Computed values

r2SCAN predicts that BiCuSeO [P4/nmm] (at 6 GPa) has a theoretical band gap of 0.74 eV. In the lab, BiCuSeO (ZrCuSiAs type, P4/nmm) at ambient pressure shows a band gap of 0.8 eV.
HISS predicts that Zr6GaSi [Pm-3] has a theoretical band gap of 0.00 eV.
PBEsol gives Ag2 Al2 Cu3 [C2/m] a theoretical band gap of 0.00 eV.
HSE06+D3(BJ) predicts that 3R-InSe (at 4.5 GPa) (remark: doubtful: the k-points may have missed a band edge, or a crossing of bands) has a theoretical band gap of 1.43 eV. In the lab, InSe (γ, R3m) at ambient pressure shows a band gap of 1.25 eV (single crystal, 298 K, PL peak energy, exfoliated multilayer flake about 20 nm thick, photoluminescence).
LDA predicts that Co2 Ni2 Ru1 [C2/m] has a theoretical band gap of 0.00 eV.
HSE06 predicts that baddeleyite-type TiO2 [P21/c] (+3% biaxial strain in the (001) plane) (remark: doubtful: it relaxed to a cell whose proportions differ from the given one's by over 8%) has a theoretical band gap of 4.20 eV. In experiments on unstrained TiO2 (phase not stated), the band gap is 3.2 eV.
rSCAN predicts that Ag1 Se2 Y1 [Pmm2] has a theoretical band gap of 0.00 eV.
LDA gives Au2 V1 [Immm] (remark: not the ground state) a theoretical band gap of 0.00 eV.
HSE06+D3 gives Br2 Cl1 Si1 [C2/m] (at 0.5 GPa) a theoretical band gap of 5.44 eV.
HSE12 predicts that Cu1 Ni1 Ru1 Ti3 [P4mm] has a theoretical band gap of 0.00 eV.
PBE0 gives Rb2O [R-3m] a theoretical band gap of 1.92 eV.
WC gives MoRhNi [P63/mmc] (on the lattice of TaRhNi) a theoretical band gap of 0.00 eV.